Calculated properties

At the PBEsol level, the (0 0 1) surface plane of scandium orthotantalate (C2/m, #12) (19.5 Å film) shows a surface energy per unit area of 0.7 J/m2. At the r²SCAN level, the (010) surface of Na3PN2O6 (Imm2) (5.2 Å film) shows a surface energy per unit area of 0.3 J/m2. According to PET-OMAD-S (machine-learned potential), the (11-20) surface plane of titanium monoaluminide (P-6m2, #187) (8.5 Å film) has a surface energy per unit area of 1.7 J/m2. At the MACE-MPA-0+D3(BJ) (machine-learned potential) level, the (1 0 0) surface plane of ordered Ga₀.₂Al₀.₈Sb (Imm2, #44) (8.7 Å film) shows a surface energy per unit area of 0.7 J/m2. At the LDA level, the (10-10) surface plane of WZ indium monophosphide (10.9 Å film) shows a surface energy per unit area of 0.7 J/m2. In the lab, InP (F-43m) shows a surface energy of 0.86 J/m² ((110) face, fracture surface energy). According to r²SCAN, the (1 1 0) surface plane of chalcopyrite BeSnAs₂ (I-42d, #122) (7.9 Å film) has a surface energy per unit area of 0.8 J/m2. According to PBE, the (1 1 0) surface plane of chalcopyrite lithium indium ditelluride (I-42d, #122) (4.6 Å film) has a surface energy per unit area of 0.2 J/m2. At the EAM (force field) level, the (1 1 0) surface plane of Ta₂MoCo (Fm-3m, #225) (6.7 Å film) shows a surface energy per unit area of 2.0 J/m2. According to r2SCAN+D3(BJ), the (11-20) surface plane of CuPt-type GaAs₀.₅Sb₀.₅ (8.3 Å film) (remark: doubtful: it includes the strain energy of another functional's geometry) has a surface energy per unit area of 0.7 J/m2. According to SevenNet-0 (machine-learned potential), the (0001) surface plane of hcp nickel (18.4 Å film) has a surface energy per unit area of 1.7 J/m2. When Ni (Fm-3m) is measured, the mean surface energy is 1.82 J/m². According to PET-OMAD-S (machine-learned potential), the (1 0 0) surface plane of barium hydride chloride (P4/nmm, #129) (6.6 Å film) has a surface energy per unit area of 0.5 J/m2. At the PBE+U level, the (0 1 0) surface plane of ScCu₃In₂O₆ (C2/m, #12) (4.9 Å film) (remark: doubtful: it includes the strain energy of another functional's geometry) shows a surface energy per unit area of 1.0 J/m2. At the PBE+D3(BJ) level, the (11-20) surface plane of Al₃P₂As (P3m1, #156) (7.8 Å film) (remark: doubtful: it includes the strain energy of another functional's geometry) shows a surface energy per unit area of 1.1 J/m2. According to PBE+D3(BJ), the (11-20) surface of MgCdZn2S4 (P3m1) (3.9 Å film) (remark: doubtful: it includes the strain energy of another functional's geometry) has a surface energy per unit area of 0.6 J/m2. According to r²SCAN, the (1 1 0) surface plane of CsCl-type muriate of potash (15.9 Å film) has a surface energy per unit area of 0.2 J/m2. Experiment gives KCl (Fm-3m) a mean surface energy of 0.11 J/m² (298 K). According to PBE, the (0 1 0) surface plane of VPtNi (Imm2, #44) (9.1 Å film) has a surface energy per unit area of 2.8 J/m2. According to PBEsol, the (111) surface of L12 AlCu3 (Pm-3m) (8.5 Å film) (remark: doubtful: it includes the strain energy of another functional's geometry) has a surface energy per unit area of 1.5 J/m2. At the PBE level, the (0 0 1) surface plane of aluminum orthotantalate (P2/c, #13) (7.4 Å film) shows a surface energy per unit area of 1.5 J/m2. According to PET-OMat-S (machine-learned potential), the (1 0 1) surface plane of ZnIn₂ (I4/mcm, #140) (6.6 Å film) has a surface energy per unit area of 0.4 J/m2. According to PBE, the (1 1 1) surface plane of palladium (9.1 Å film) has a surface energy per unit area of 1.3 J/m2. In experiments on Pd (fcc, Fm-3m), the mean surface energy is 2.1 J/m². According to PBE, the (11-20) surface plane of BaZrO₂ (R3m, #160) (3.7 Å film) has a surface energy per unit area of 0.2 J/m2. According to SevenNet-l3i5 (machine-learned potential), the (0001) surface plane of LiFe₆Ge₄ (R-3m, #166) (12.7 Å film) has a surface energy per unit area of 1.3 J/m2. At the PBEsol level, the (0 0 1) surface plane of β-tin elemental silicon (I4₁/amd, #141) (7.2 Å film) shows a surface energy per unit area of 1.2 J/m2. In experiments on Si (Fd-3m), the surface energy is 1.24 J/m². According to RPBE, the (0 1 0) surface plane of PtCuAl (Ima2, #46) (9.8 Å film) (remark: doubtful: it includes the strain energy of another functional's geometry) has a surface energy per unit area of 1.3 J/m2. At the PET-OMAD-S (machine-learned potential) level, the (1 1 0) surface plane of AgTaS₃ (Cmcm, #63) (6.5 Å film) shows a surface energy per unit area of 0.9 J/m2. At the PET-OMat-S (machine-learned potential) level, the (1 0 0) surface plane of Li₂Sn₅ (P4/mbm, #127) (5.1 Å film) shows a surface energy per unit area of 0.4 J/m2. According to MEAM (force field), the (1 1 0) surface plane of FePd₃ (Pmmm, #47) (4.5 Å film) has a surface energy per unit area of 1.6 J/m2. At the LDA level, the (110) surface of PdSi (P4/nmm) (9.6 Å film) (remark: doubtful: it includes the strain energy of another functional's geometry) shows a surface energy per unit area of 1.1 J/m2. According to optB88-vdW, the (100) surface of RuVO4 (Cmmm) (6.5 Å film) (remark: doubtful: it includes the strain energy of another functional's geometry) has a surface energy per unit area of 1.3 J/m2. According to PET-MAD-S 1.6 (machine-learned potential), the (11-20) surface plane of PbCdSTe (R3m, #160) (6.4 Å film) has a surface energy per unit area of 0.2 J/m2. According to r²SCAN, the (1 1 0) surface plane of CsCl-type TiRu (6.5 Å film) (remark: doubtful: it includes the strain energy of another functional's geometry) has a surface energy per unit area of 2.8 J/m2. At the PBE level, the (1 0 0) surface plane of ordered MgSn₀.₅Si₀.₅N₂ (I-4, #82) (7.1 Å film) shows a surface energy per unit area of 2.8 J/m2.